## rhombohedral Mg₈ScPt₆ (No. 148), (112̄0)-oriented surface, 7.7 Å thin film
rMS-RPBEl results
work function Φ: 3.86 eV

## hexagonal Hf₆Si₂P (No. 189), (101̄0)-oriented surface, 6.2 Å thin film
HSE06 results
work function Φ: 3.97 eV

## tetragonal MoCoNi₂Si₅ (No. 119), (100)-oriented surface, 3.8 Å thin film
HISS results
work function Φ: 4.63 eV

## rhombohedral V₂CAs₂ (No. 166), atomically thin sheet, 1L
HSE12s results
work function Φ: 5.21 eV

## rhombohedral Sc₄PdZnGa₂ (No. 166), (112̄0)-oriented surface, 4.7 Å thin film
r2SCAN results
work function Φ: 3.62 eV

## tetragonal Fe₂Ge (No. 139), (110)-oriented surface, 10.8 Å thin film
PBEsol results
work function Φ: 4.68 eV

## tetragonal CaPt₂AlSi (No. 129), (100)-oriented surface, 4.1 Å thin film
HSE12 results
remark: doubtful
work function Φ: 3.46 eV

## tetragonal LaZnNiGe₂ (No. 119), (100)-oriented surface, 6.2 Å thin film
r2SCAN results
work function Φ: 3.99 eV

## tetragonal MoNi₈ (No. 139), (100)-oriented surface, 11.2 Å thin film
r2SCAN results
remark: doubtful: the cells may be in different spin or electronic states, so their differences needn't come from the stated change
work function Φ: 4.82 eV

## tetragonal AgCu₂ (No. 139), (110)-oriented surface, 9.6 Å thin film
r2SCAN+SOC results
work function Φ: 4.33 eV

## 1T-TaTe₂ (No. 164), atomically thin sheet, 1L
LDA results
work function Φ: 4.64 eV

## tetragonal ScZr₈ (No. 139), (001)-oriented surface, 8.8 Å thin film
HSE06 results
work function Φ: 3.64 eV